Task: estimate the r2SCAN+rVV10 result for an N atom (in C4H13N2Si; bonded to 2 C and Si, and to Ti of the surface) of the adsorbed product of the step SiH(NMe2)3 → SiH(NMe2)2* + NMe2* on clean (100)-oriented TiN surface (coverage 0.86 per nm²) (remark: the program warned about the relaxation's electronic state; the product may have lower forms).
Answer: bond length N-C 1.47 Å, bond length N-Si 1.90 Å, bond length N-Ti (to the surface) 2.29 Å and height above the adsorbate-free surface's top heavy atom 2.2 Å

Task: estimate the r2SCAN+rVV10 result for an N atom (in C6H18N3Ti; bonded to 2 C and Ti, and to In of the surface; one of 2 alike) of the adsorbed product of the step O-H* + Ti(NMe2)4 → O-Ti(NMe2)3* + HNMe2 on hydroxylated bixbyite In₂O₃(111) surface with 3.4 bridging OH groups per nm² (coverage 0.56 per nm²) (remark: the product may have lower forms).
Answer: bond length N-C 1.47 Å, bond length N-Ti 2.01 Å, bond length N-In (to the surface) 2.42 Å and height above the adsorbate-free surface's top heavy atom 1.3 Å

Task: estimate the r2SCAN+rVV10 result for an N atom (in C8H24N4Ta; bonded to 2 C and Ta, and to Hf of the surface; one of 2 alike) of the adsorbed product of the step Ta(NMe2)5 → Ta(NMe2)4* + NMe2* on bare monoclinic HfO2(-111) (coverage 0.76 per nm²) (remark: the product may have lower forms).
Answer: bond length N-C 1.47 Å, bond length N-Ta 2.16 Å, bond length N-Hf (to the surface) 2.33 Å and height above the adsorbate-free surface's top heavy atom 1.4 Å

Task: estimate the r2SCAN+rVV10 result for an N atom (in C11H24N3Zr; bonded to 2 C and Zr; accepting an H bond from O; one of 2 alike) of reacted ZrCp(NMe2)3 (turned into C11H24N3Zr (with H from the slab, on O)) on amorphous Al2O3 with 7.2 OH per nm² (coverage 0.45 per nm²) (remark: one small patch, and a learned potential made the glass; the surface is metastable, as it has a lower form; other products may be lower).
Answer: bond length N-C 1.46 Å, bond length N-Zr 2.14 Å, hydrogen-bond length from H to its acceptor (accepted from O) 2.04 Å and height above the adsorbate-free surface's top heavy atom 1.0 Å

Task: estimate the r2SCAN+rVV10 result for an N atom (bonded to 2 C and Si, and to Zn of the surface) of intact adsorbed SiMe2(NMe2)2 on wurtzite ZnO(10-10) bearing 11.9 F per nm² after fluorination (coverage 0.75 per nm²) (remark: the surface is metastable, as it has a lower form; a bond of the surface opens).
Answer: bond length N-C 1.48 Å, bond length N-Si 1.79 Å, bond length N-Zn (to the surface) 2.10 Å and height above the adsorbate-free surface's top heavy atom 1.7 Å

Task: estimate the r2SCAN+rVV10 result for an N atom (in CH3N; bonded to C, and to 3 Rh of the surface) of the adsorbed product of the step NMe2* → NMe* + CH3* (earlier: NMe2 is adsorbed alone) on pristine rhodium (111) substrate (coverage 1.01 per nm²) (remark: the product may have lower forms).
Answer: bond length N-C 1.45 Å, bond length N-Rh (to the surface) 1.97 Å and height above the adsorbate-free surface's top heavy atom 1.3 Å

Q: What does r2SCAN+rVV10 give for an N atom (bonded to 2 C and Si) of intact adsorbed SiH2(NMe2)2 on pristine molybdenum (110) substrate (coverage 0.89 per nm²)?
A: The bond length N-C is 1.45 Å, the bond length N-Si is 1.73 Å and the height above the adsorbate-free surface's top heavy atom is 3.3 Å.

Task: estimate the r2SCAN+rVV10 result for an N atom (bonded to 2 C and Hf, and to Si of the surface; one of 2 alike) of intact adsorbed HfCp(NMe2)3 on bare β-Si3N4(0001) (coverage 0.67 per nm²) (remark: the surface is metastable, as it has a lower form; partly dissociated, with a bond stretched by over 18%; at best metastable, as a reacted form is lower).
Answer: bond length N-C 1.49 Å, bond length N-Hf 2.36 Å, bond length N-Si (to the surface) 1.79 Å and height above the adsorbate-free surface's top heavy atom 1.3 Å